formula & case & theory & remark & result \\
\hline
double perovskite Sr2DyNbO6 & vanadium incorporated on the Nb sublattice, in the growth limit that most favours this defect & r²SCAN with HSE06 band edges & further charges may be stable & midgap formation energy 1.30 eV \\
bilayer nickelate La3Ni2O6 & - & r²SCAN+U & - & per-atom electron population of the occupied La(5d) states 1.2; mean energy of the filled lanthanum 5d states measured from the valence band edge -2.92 eV; per-atom electron population of the occupied La(4f) states 0.2; mean energy of the filled lanthanum 4f states measured from the valence band edge -1.90 eV; per-atom electron population of the occupied Ni(3d) states 8.4; mean energy of the filled nickel 3d states measured from the valence band edge -2.66 eV \\